oxygen vacancy with incorporated hydrogen near the interface between amorphous ZrO₂ and the amorphous Al₂O₃ beneath it, 1.8 Å into the amorphous ZrO2 from interface 1 / HSE06 (remark: one site in one model; the passivant doesn't stay bonded at the defect; its depth differs with its charge; this method missed its lab check) / thermodynamic transition level ε(+3/+1) relative to the valence band maximum of amorphous ZrO₂: 2.96 eV
an O vacancy with added H near the interface of amorphous ZrO2 on amorphous SiO2, 1.2 Å into the amorphous ZrO2 from interface 1 / HSE06 (remark: one site in one model; the passivant doesn't stay bonded at the defect; includes a wider rearrangement of the stack; an unsure charge correction; its depth differs with its charge; this method missed its lab check) / thermodynamic transition level ε(+3/+1) relative to the valence band maximum of amorphous ZrO₂: 3.75 eV